Calculated properties

## In2GaAlO6 (R3, #146)
SevenNet-0 (machine-learned potential) results
volume: 11.2 Å³/atom